With r²SCAN, we obtain for interstitial Zn in Hf2NbC2 (C2/c) a binding energy of a single interstitial Zn atom of -2.03 eV, an intercalation voltage for one added Zn atom of -1.01 V, an effective volume of one added zinc atom of 13.0 Å^3 and a change in the cell's net magnetic moment due to a single zinc interstitial of 0.00 μ_B. With r²SCAN, we obtain for a zinc interstitial defect (Znᵢ) in 6H-perovskite Ba₃CaRu₂O₉ a binding energy of a single interstitial Zn atom of -1.34 eV, an intercalation voltage for one added Zn atom of -0.67 V, an effective volume of one added zinc atom of 18.7 Å^3 and a change in the cell's net magnetic moment due to a single zinc interstitial of 0.00 μ_B. With r²SCAN, we obtain for a zinc interstitial defect (Znᵢ) in Zr₆O₂N (Pnnm) a binding energy of a single interstitial Zn atom of -2.42 eV, an intercalation voltage for one added Zn atom of -1.21 V, an effective volume of one added zinc atom of 18.0 Å^3 and a change in the cell's net magnetic moment due to a single zinc interstitial of 0.00 μ_B. Calculations on a zinc interstitial defect (Znᵢ) in TiW₇ (Im3̄m) with r²SCAN yield a binding energy of a single interstitial Zn atom of -7.65 eV, an intercalation voltage for one added Zn atom of -3.82 V, an effective volume of one added zinc atom of 19.4 Å^3 and a change in the cell's net magnetic moment due to a single zinc interstitial of 0.00 μ_B. Calculations on a zinc interstitial defect (Znᵢ) in monoclinic Lu₄Al₂O₉ with r²SCAN yield a binding energy of a single interstitial Zn atom of -2.64 eV, an intercalation voltage for one added Zn atom of -1.32 V, an effective volume of one added zinc atom of 10.9 Å^3 and a change in the cell's net magnetic moment due to a single zinc interstitial of 0.00 μ_B. With r²SCAN, we obtain for interstitial Zn in Gd2Si2O7 (P21/c) a binding energy of a single interstitial Zn atom of -4.27 eV, an intercalation voltage for one added Zn atom of -2.13 V, an effective volume of one added zinc atom of 33.5 Å^3 and a change in the cell's net magnetic moment due to a single zinc interstitial of 0.00 μ_B. Calculations on a zinc interstitial defect (Znᵢ) in ordered Mg₀.₇₅Cd₀.₂₅Se (P4̄3m) with r²SCAN+rVV10 yield a binding energy of a single interstitial Zn atom of -2.51 eV, an intercalation voltage for one added Zn atom of -1.25 V, an effective volume of one added zinc atom of 16.5 Å^3 and a change in the cell's net magnetic moment due to a single zinc interstitial of 0.00 μ_B.